NbMoS in P4/nmm, tetragonal by r2SCAN+rVV10 -> theoretical density 7.43 g/cm^3, E_compound − E_competing phases 150 meV per atom, cohesive energy 5.93 eV per atom, D(E_F) 0.63 per eV per atom
Sc6ReN8 in Fm-3m, cubic by r2SCAN -> theoretical density 5.37 g/cm^3, E_compound − E_competing phases 82 meV per atom, cohesive energy 6.32 eV per atom, D(E_F) 0.24 per eV per atom
Ca3SiO5 in P4/nmm by r2SCAN -> theoretical density 3.08 g/cm^3, E_compound − E_competing phases 19 meV per atom, cohesive energy 6.07 eV per atom [expt.: Ca3SiO5 (hexagonal, R3m): density 3.224 g/cm³]
Zn4In5Ga3S16 in R-3m by r2SCAN -> theoretical density 4.52 g/cm^3, E_compound − E_competing phases 59 meV per atom, cohesive energy 3.42 eV per atom
Cr3TiS6 in P-31c, trigonal by r2SCAN -> theoretical density 3.67 g/cm^3, E_compound − E_competing phases 8 meV per atom, cohesive energy 4.47 eV per atom
Ta5W17GeSb in I4mm, tetragonal by r2SCAN -> theoretical density 17.30 g/cm^3, E_compound − E_competing phases 70 meV per atom, cohesive energy 7.61 eV per atom, D(E_F) 0.41 per eV per atom
CaBiCoSc2I4 in R3m by r2SCAN+rVV10 -> theoretical density 5.26 g/cm^3, E_compound − E_competing phases 61 meV per atom, cohesive energy 3.85 eV per atom
Mg13Mn17O48 in P-1, triclinic by r2SCAN+U -> theoretical density 4.04 g/cm^3, E_compound − E_competing phases 154 meV per atom
Ag7MnV7SiF48 in C2/m by r2SCAN -> theoretical density 3.76 g/cm^3, E_compound − E_competing phases 14 meV per atom, cohesive energy 4.24 eV per atom
Sr15AcBiCr15O64 in P1, triclinic by r2SCAN -> theoretical density 4.38 g/cm^3, E_compound − E_competing phases 26 meV per atom, cohesive energy 5.26 eV per atom
Cs2FeAlO4 in F-43m, cubic by r2SCAN+U -> theoretical density 4.70 g/cm^3
BaZn(BO3)F in P-6 by r2SCAN -> theoretical density 4.89 g/cm^3, E_compound − E_competing phases 8 meV per atom, cohesive energy 5.54 eV per atom